Simulation summary

InGaZnO₄ in the amorphous phase, O atom (bonded to 1 In and 2 Ga; 3.26 Å from the defect) at an O vacancy (charge 0; the missing O was bonded to 2 Ga and 1 Zn; nearest metals Ga at 2.3 Å, Zn at 2.7 Å, Ga at 3.1 Å, Ga at 3.2 Å and Zn at 3.5 Å); HSE06 on r2SCAN geometries (remark: such values missed their lab check; a learned potential made the glass; includes a lasting rearrangement of the glass); quadrupole coupling C_Q of ¹⁷O: 4.16 MHz
product complex of the gas-phase reaction Hf(N(CH3)2)4 + Si(NH2)4 → Hf(NHSi(NH2)3)(N(CH3)2)3 + HN(CH3)2, singlet; second reactant: a molecular model of an amino group; surface modeled: silicon nitride; r2SCAN-D4//ωB97X-D3(BJ) (remark: not checked against measurements); enthalpy at 298 K relative to the separated reactants: -96.3 kJ/mol
bare CoSi₂(111) slab whose topmost trilayer is Si–Co–Si, surface Si atom (bonded to 3 Co and 3 Si, and to F of the adsorbate; level with the adsorbate-free surface's top heavy atom; one of 3 alike) beside reacted WF6 (split into F5W (on Co and Si) and F (on Si)), surface concentration Γ = 0.91 nm⁻²; RPBE ΔSCF on r2SCAN+rVV10 geometries (remark: its lab check passed, but had no case like this; other products may be lower); core-level Si 2p3/2 binding energy (from the Fermi level, calibrated to one measured line): 100.06 eV; core-level Si 2p3/2 binding-energy shift (relative to the substrate's own line): 0.57 eV
bare Ru(0001), surface Ru atom (bonded to 9 Ru, and to Mg of the adsorbate; 0.1 Å below the adsorbate-free surface's top heavy atom; one of 2 alike) beside intact adsorbed MgCp2, coverage 0.99 per nm²; r2SCAN on r2SCAN+rVV10 geometries (remark: partly dissociated, with a bond stretched by over 18%); Bader charge of Ru (ground state): -0.34 e; Bader charge of Ru (with the core hole, counting its charge): -0.59 e
hexagonal RbAu₅ (P6/mmm, hexagonal), cell and coordinates from the r²SCAN meta-GGA; r2SCAN + spin-orbit coupling; mean Fermi velocity: 9.29 ×10⁵ m/s
aqueous-phase [Ga(NH₃)₃(OH)(H₂O)₂]2+, six-coordinate octahedral, total spin 0; ωB97M-V/SMD//B3LYP-D4 with no outer waters; HOMO energy: -10.765 eV; LUMO energy (may be a diffuse state): 0.304 eV; continuum solvation energy: -924.0 kJ/mol; dipole moment (about the center of mass): 7.93 D
O₃ adsorbed on the Rh(211) surface; optB88-vdW//rev-vdW-DF2 (remark: the same calculation in rev-vdW-DF2 missed its lab check on binding energies; some starts fell apart, so it may be short-lived); harmonic free energy of adsorption at 10 Pa (200 °C): -1.98 eV; harmonic free energy of adsorption at 10 Pa (300 °C): -1.75 eV; harmonic free energy of adsorption at 10 Pa (400 °C): -1.52 eV
pristine tantalum (110) substrate, O atom (in C2H5O; bonded to C, and to 3 Ta of the surface) of reacted EtOH (split into C2H5O (on Ta) and H (on Ta)), surface concentration Γ = 0.81 nm⁻²; r2SCAN+rVV10 (remark: other products may be lower); bond length O-C: 1.47 Å; shortest bond length O-Ta (to the surface): 2.17 Å; longest bond length O-Ta (to the surface): 2.22 Å; height above the adsorbate-free surface's top heavy atom: 1.3 Å
rutile SnO2 (P42/mnm), interstitial Fe, in the growth that favours it most, with chemical potentials relative to the elements of -0.11 eV for Fe; r2SCAN with HSE06 band edges (remark: a lower state may be missing; not checked against measurements); formation energy with Fermi level at valence band top (charge +2): -3.21 eV
an adlayer of SiF on W(110), 1.14 nm² cell; rev-vdW-DF2; work function (7.9 per nm²): 6.26 eV; mean Bader charge per adsorbate (7.9 per nm²): -0.14 e; work function (8.8 per nm²): 6.23 eV; mean Bader charge per adsorbate (8.8 per nm²): -0.12 e; work function (10.5 per nm²): 6.32 eV; mean Bader charge per adsorbate (10.5 per nm²): -0.08 e
SiCl₂CH₃ adsorbed on the Mo(110) surface; rev-vdW-DF2 (remark: some starts fell apart, so it may be short-lived); net Bader charge on the adsorbate: -0.55 e; work function change on adsorption (one adsorbate per 1.12 nm²): -0.38 eV; highest harmonic wavenumber of the adsorbate: 3036 cm-1
the reaction SiClOC(CH3)(CHC(CH3)(O))* → SiOC(CH3)(CHC(CH3)(O))* + Cl* on Si-terminated PtSi(011) (axes b < a < c); RPBE//rev-vdW-DF2 (remark: not checked against measurements); reaction energy (each species adsorbed separately): -0.02 eV
monoclinic HfO2 (P21/c), S on O's site, on the O site with 3 Hf neighbours at a mean 2.08 Å, net spin 0 μB at charge +4 and 1 μB at charge +3, in a metastable form at charge +3; DD-r2SCAN (remark: it has rearranged away from the named sites; the same atoms are lower as another defect; a lower electronic state was found; one charge is never the lowest (negative U); the carrier moves to other atoms on the way, and a lower barrier may exist; such barriers missed their lab check, and real ones can be far lower); Marcus capture barrier (electron capture at charge +4): 0.33 eV
β-trisilicon tetranitride, (B(Si)–C(Si)) defect complex, charge +1, spin 1, about Cs symmetry, nucleus: Si with 4 N at 1.73 to 1.75 Å, 3.15 Å from the atom with the most spin, mean of 2 alike; PBEsol on HSE06 geometries; net spin on the atom (in its Voronoi cell): 0.003 electrons
a-Ga-Zn-O (Ga:Zn = 1:5) containing an H_i defect; DFT (r2SCAN) (remark: a learned potential made the glass; not checked against measurements; the RPA puts such levels lower in energy); standard deviation over samples of the transition level (+1/-1, between each charge's most stable site, counting only the hydride at -1): 0.15 eV
OH-functionalized amorphous SiO₂ at 4.1 OH/nm², etch step (*O)2Si(OH)2 + HCOOH(g) → (*O)Si(OCHO)(OH)2 + *OH (HCOOH breaking the Si-O back bond; once the site has reacted with 1 H2O), Si site with initial Si-O bond lengths of 1.61, 1.63, 1.63 and 1.63 Å, cleavage of the 1.63 Å bond, 1.45 nm² surface cell; r2SCAN+rVV10 (remark: one patch of a glass that a learned potential made; one site of one small amorphous model; the surface is metastable, as it has a lower form; so low a frequency is only rough); lower bound on the transition state's imaginary frequency: 77 cm-1
mono-H-terminated Si(100)-(2×1) (one H bonded to each dimer atom), etch step (*Si)2(*SiH)SiH + HCl(g) → (*Si)2SiHCl + *SiH2 (HCl breaking the Si-Si dimer bond), 1.18 nm^2 surface supercell; transition-state theory on HSE06-D3(BJ)//r2SCAN+rVV10 (remark: r2SCAN+rVV10 missed its lab check on barriers); log10 of the rate of crossing the barrier in s⁻¹ (from the gas at 1 Torr, per free site, 25 °C): -18.0; log10 of the rate of crossing the barrier in s⁻¹ (from the gas at 1 Torr, per free site, 250 °C): -8.9; log10 of the rate of crossing the barrier in s⁻¹ (from the gas at 1 Torr, per free site, 600 °C): -4.0; log10 of the rate constant of crossing the barrier in s⁻¹ (from the adsorbed state, 25 °C): -12.2; log10 of the rate constant of crossing the barrier in s⁻¹ (from the adsorbed state, 250 °C): -2.3
bare (110) face of RuAl, C atom (in C8H10O2Ru; bonded to 3 C and Ru; one of 2 alike) of reacted tricarbonyl(2,3-dimethylbutadiene)ruthenium (split into C8H10O2Ru (on Al and Ru) and CO (on Ru)), surface concentration Γ = 1.00 nm⁻²; RPBE ΔSCF on r2SCAN+rVV10 geometries (remark: its lab check passed, but had no case like this; other products may be lower; a charge-transfer final state, so the main line may lie higher); core-level C 1s binding energy (from the Fermi level, calibrated to one measured line): 284.36 eV
cubic yttrium sesquioxide (Ia3̄, cubic), Zn(Y) defect, Wyckoff position 24d, coordinated by 6 O at an average distance of 2.28 Å; DD-RSH-CAM (remark: a charge may not be stable; this method missed its lab check on levels); emission width at 300 K (electron capture at charge 0): 0.72 eV
breaking of the silicon-silicon bond in SiH₂(OH)-SiH(SiH₃)₂ (a molecular model of silicon) by the OH⁻ ion in water, 3 additional explicit water molecules, 1 M etchant, direct pathway without adduct formation; ωB97M-V/SMD//B3LYP-D4 (remark: this method missed its lab check); gas-phase electronic part of the Gibbs energy barrier at 25 °C: 59.3 kJ/mol; continuum solvation part of the Gibbs energy barrier at 25 °C: 12.2 kJ/mol; zero-point part of the Gibbs energy barrier at 25 °C: -7.7 kJ/mol; thermal enthalpy part of the Gibbs energy barrier at 25 °C: -4.7 kJ/mol; entropic (-TΔS) part of the Gibbs energy barrier at 25 °C: 11.9 kJ/mol
gaseous TaF3Cl⁻, singlet, anion of: chlorotrifluorotantalum; ωB97X-D3(BJ); Hirshfeld charge on the Ta atom: 0.22 e; Hirshfeld charge on each F atom: -0.30 e; Hirshfeld charge on the Cl atom: -0.34 e
corundum (aluminum(III) oxide), (Mg(Al)–V(O)) defect complex, charge 0, spin 1/2, about C1 symmetry, nucleus: O with 4 Al at 1.87 to 1.99 Å, 1.94 Å from the atom with the most spin; DD-PBE0 on HSE06 geometries; isotropic ¹⁷O hyperfine coupling a: -18.9 MHz; axial ¹⁷O hyperfine coupling b (A∥ = a + 2b): -4.47 MHz; quadrupole coupling eQVzz/h of ¹⁷O: 1.88 MHz; net spin on the atom (in its Voronoi cell): 0.035 electrons
4H-SiC (P63mc), O on C's site next to interstitial O, 4H polytype, charge +1, spin 1/2, on the hexagonal site of C, about Cs symmetry, nucleus: Si with 4 C at 1.88 to 1.90 Å, 3.05 Å from the atom with the most spin, mean of 2 alike; DD-PBE0 on HSE06 geometries (remark: this charge is never the stable one); net spin on the atom (in its Voronoi cell): 0.009 electrons
gas-phase reaction e + MgBr → Br⁺ + Mg + 2e; r2SCAN-D4//ωB97X-D3(BJ) (remark: not checked against measurements); thermochemical threshold energy at 0 K: 14.78 eV
tetragonal (P42/nmc) HfO₂:Ca with Ca at a cation-site fraction of 3.12% and compensating V_O at an O-site fraction of 1.56%, lattice-matched to the polar phase's (111) plane under +3% biaxial strain, own minimum-energy orientation, cation disorder from a single Hf₃₁CaO₆₃ SQS; r2SCAN+rVV10 (remark: not checked against measurements; the tetragonal cell is distorted, and is tetragonal only on average); shortest edge of the pseudocubic cell: 5.098 Å; middle edge of the pseudocubic cell: 5.138 Å; longest edge of the pseudocubic cell: 5.192 Å
single interstitial In atom in a-WN, starting positions at the largest voids, after relaxation, mean over sites; PBEsol on r2SCAN geometries (remark: not checked against measurements; a learned potential made the glass; the glass settled further at some sites); solution energy (against bulk In): 1.58 eV
Pca21-phase HfO₂ doped with 6.25% Y and 3.12% Ce (cation-site basis) and containing 1.56% compensating O vacancies (O-site basis), stress-free, one Hf₂₉Y₂CeO₆₃ SQS, homogeneous ferroelectric reversal along the tetragonal-mediated path; r2SCAN+rVV10 (remark: not checked against measurements); switching barrier: 66.3 meV per formula unit; energy of the reversed state relative to the start, with the dopants left in place: 28.6 meV per formula unit; spontaneous polarization (half the charge switched along c): 47.5 μC/cm²
SiCl₄ on Ni/Si-terminated NiSi(111) with 2.6 preadsorbed Si atoms per nm², cell cross-section 1.16 nm^2; rev-vdW-DF2; net Bader charge on the adsorbate: -0.04 e; work function change on adsorption: -0.12 eV; highest harmonic wavenumber of the adsorbate: 593 cm-1
w-aluminium nitride, Al(N) defect, net charge 0, S = 1 spin state, roughly trigonal (C_3v); hybrid DFT (HSE06) (remark: such values missed their lab check; not corrected for spin contamination); zero-field splitting D (spin-spin part only): 3629 MHz; size of the zero-field splitting E (spin-spin part only): 0.00 MHz
gas-phase dissociation AcOEt → OEt + CH3CO, parent molecule: ethyl acetate; r2SCAN-D4//ωB97X-D3(BJ) (remark: not checked against measurements; a structure keeps a stray imaginary mode); bond dissociation energy at 0 K: 3.98 eV
gaseous FeCl2(CO)2, name: dicarbonyldichloroiron; ωB97M-V without VV10//ωB97X-D3(BJ) (remark: not checked against measurements); mean static electronic polarizability: 12.6 Å³
Pt (Fm-3m), Ca on Pt's site at the intrinsic stacking fault on (111); DFT (r2SCAN) (remark: this method missed its lab check); change in the fault energy per 1% of sites (estimated for a dilute random solution): -16.1 mJ/m²